{"formula": "NbWMo2S8", "sg": "Pmm2, #25", "case": "neutral Nb-on-Mo antisite (site 1 of 2), 24-atom cell", "xc": "PBE+D3(BJ)", "remark": "doubtful", "D(E) averaged from about 0.4 eV below to about 0.4 eV above EF [states/eV per atom]": 0.361}